Simulation summary

r2SCAN+rVV10 predicts that a surface Si atom (bonded to 4 O, and to 2 N of the adsorbate; 1.2 Å below the adsorbate-free surface's top heavy atom) beside intact adsorbed Ta(NMe2)5 on dehydrated amorphous SiO2 surface exposing strained silicon atoms and bearing 1.4 free OH groups per square nanometer (adsorbate coverage of 0.69 per nm²) (remark: one small patch, and a learned potential made the glass; the surface is metastable, as it has a lower form; at best metastable, as a reacted form is lower) has a shortest Si–O bond of 1.71 Å, a distance from Si to its farthest bonded O neighbor of 1.97 Å, a d_min(Si_surf–N_ads) of 2.00 Å and a length of the longest silicon–nitrogen bond to the adsorbed species of 2.03 Å.